Within TASK, tetragonal GeSe2 in I-42d, No. 122 (+2.4% biaxial strain in the (001) plane, other dimensions held) is found to have a harmonic average of the effective mass of holes over crystal directions of 0.709 m_0.
Within HSE06, HgSe in P3221 (remark: doubtful: two programs disagree under PBEsol) is found to have a harmonic average of the effective mass of holes over crystal directions of 4.289 m_0. In experiments on HgSe (zinc blende, F-43m), the hole mass is 0.78 m_e (single value).
rhombohedral LiSe2V in R3m, No. 160 (+1.5% biaxial strain in the (0001) plane) was studied in M11-L (remark: doubtful: the gap is so narrow that the bands may be inverted), where its harmonic average of the effective mass of holes over crystal directions equals 1.783 m_0.
GaLuO3 in Cmcm was studied in AM05, where its harmonic average of the effective mass of holes over crystal directions equals 1.062 m_0.
Within LDA, rhombohedral Au3NbSe3Te in R3m, No. 160 is found to have a harmonic average of the effective mass of holes over crystal directions of 0.340 m_0.
Within HSE06, monoclinic AgAuO4Sr2 in C2/m, No. 12 (remark: doubtful: two programs disagree under PBEsol) is found to have a harmonic average of the effective mass of holes over crystal directions of 0.839 m_0.
Within r²SCAN, tetragonal Li2MnSe4Sn in I-4, No. 82 (remark: doubtful) is found to have a harmonic average of the effective mass of holes over crystal directions of 0.850 m_0.
monoclinic BrMnS2Sb in C2/m, No. 12 was studied in PBEsol (remark: doubtful: the gap is so narrow that the bands may be inverted), where its harmonic average of the effective mass of holes over crystal directions equals 0.721 m_0.
Within r²SCAN, K2TeAt6 in I4/m (remark: doubtful) is found to have a harmonic average of the effective mass of holes over crystal directions of 0.555 m_0.
Within HISS, monoclinic C10H6Ga2F4N4 in C2/m, No. 12 (-1.5% uniaxial strain along [001]) (remark: doubtful) is found to have a harmonic average of the effective mass of holes over crystal directions of 2.019 m_0.
Within PBEsol, AgBiCl6Cs2 double perovskite (-2.25% biaxial strain in the (001) plane, other dimensions held) is found to have a harmonic average of the effective mass of holes over crystal directions of 0.348 m_0, an E_strained − E_unstrained of 8.155 meV atom⁻¹ and an average of the two in-plane principal stresses (tension taken as positive) of -1.933 GPa.
BaSrHf2O6 in P4/mmm was studied in mBJ (remark: doubtful), where its harmonic average of the effective mass of holes over crystal directions equals 1.488 m_0.
Within LDA, Li3BrI2 in Imm2 (remark: doubtful) is found to have a harmonic average of the effective mass of holes over crystal directions of 1.103 m_0.
MgPb3Se2Te2 in Cmm2 was studied in PBEsol (remark: doubtful), where its harmonic average of the effective mass of holes over crystal directions equals 0.101 m_0.
tetragonal C2HgN2 in I-42d, No. 122 (at 2 GPa) was studied in mBJ, where its harmonic average of the effective mass of holes over crystal directions equals 2.304 m_0.
Within rev-vdW-DF2, monoclinic PtS3SeSn in Pm, No. 6 is found to have a harmonic average of the effective mass of holes over crystal directions of 0.425 m_0 and a median ħω of optical transitions of 2.912 eV.
Within PBEsol, monoclinic Ag2B2S2SeTe in C2, No. 5 is found to have a harmonic average of the effective mass of holes over crystal directions of 0.462 m_0, a polycrystalline shear modulus in the Voigt-Reuss-Hill approximation of 27.94 GPa, a Hill Young's modulus EH of 75.08 GPa, an isotropic Poisson ratio (VRH) of 0.344 and a speed of sound (longitudinal, polycrystalline) of 4.457 km/s.
Within PBEsol, K2NiF4-type Ca2GeO4 (+1.5% biaxial strain in the (001) plane, other dimensions held) is found to have a harmonic average of the effective mass of holes over crystal directions of 1.242 m_0, an E_strained − E_unstrained of 4.838 meV atom⁻¹ and an average of the two in-plane principal stresses (tension taken as positive) of 4.393 GPa.
orthorhombic Au2Se3Si in Cmc21, No. 36 was studied in EV93, where its harmonic average of the effective mass of holes over crystal directions equals 0.834 m_0.
Within r²SCAN, SrO2 in I4/mmm (at 6 GPa) (remark: doubtful) is found to have a harmonic average of the effective mass of holes over crystal directions of 2.303 m_0.
monoclinic AlSbSe in P21/m, No. 11 was studied in rev-vdW-DF2, where its harmonic average of the effective mass of holes over crystal directions equals 0.711 m_0.
Within PBEsol, monoclinic CdO7Si2Zr in C2, No. 5 is found to have a harmonic average of the effective mass of holes over crystal directions of 2.157 m_0.
monoclinic KOTl in C2/m, No. 12 (-3.6% uniaxial strain along [010]) was studied in mBJ, where its harmonic average of the effective mass of holes over crystal directions equals 1.469 m_0.
Within LDA, triclinic Br4HgIn in P-1, No. 2 is found to have a harmonic average of the effective mass of holes over crystal directions of 1.217 m_0.
Within LDA, cubic CaNaP in F-43m, No. 216 (remark: doubtful) is found to have a harmonic average of the effective mass of holes over crystal directions of 3.506 m_0.
tetragonal BaMoS4 in I41/a, No. 88 was studied in r²SCAN, where its harmonic average of the effective mass of holes over crystal directions equals 1.281 m_0.
Within r2SCAN+rVV10, Al3Ga3S6TeSe2 in Cm (+1% biaxial strain in the (001) plane) is found to have a harmonic average of the effective mass of holes over crystal directions of 0.778 m_0.
Mg2CdZnS4 in P3m1 was studied in SCAN+rVV10, where its harmonic average of the effective mass of holes over crystal directions equals 0.595 m_0.
Within PBEsol, NaAlSiS4 in I-4 (on the lattice of AgAlSiS4) (remark: doubtful) is found to have a harmonic average of the effective mass of holes over crystal directions of 1.843 m_0.
monoclinic CdLi4N2 in C2/m, No. 12 (+2.4% biaxial strain in the (0001) plane) was studied in PBEsol, where its harmonic average of the effective mass of holes over crystal directions equals 1.162 m_0, its median ħω of optical transitions equals 3.683 eV, its E_strained − E_unstrained equals 4.422 meV atom⁻¹ and its average of the two in-plane principal stresses (tension taken as positive) equals 2.981 GPa.
orthorhombic MgPb2Se3 in Immm, No. 71 (+2% biaxial strain in the (001) plane) was studied in LDA, where its harmonic average of the effective mass of holes over crystal directions equals 0.181 m_0, its E_strained − E_unstrained equals 6.561 meV atom⁻¹ and its average of the two in-plane principal stresses (tension taken as positive) equals 2.068 GPa.
Within r²SCAN, orthorhombic InN4ScY2 in Pmm2, No. 25 is found to have a harmonic average of the effective mass of holes over crystal directions of 0.418 m_0.